r2SCAN gives near-interfacial V_O defect containing 2 added H atoms, m-HfO2(001) on a-SiO2 (0.7 Å into the monoclinic HfO2 from interface 1) (remark: one site in one model; not checked against measurements) a binding energy (positive if bound) relative to 2 separate atoms of interstitial H 4.7 Å into the monoclinic HfO2 (Fermi level at mid-gap of monoclinic HfO2) of 1.21 eV and a binding energy (positive if bound) relative to 2 separate atoms of interstitial H 4.7 Å into the monoclinic HfO2 (Fermi level at the CBM of monoclinic HfO2) of 1.56 eV.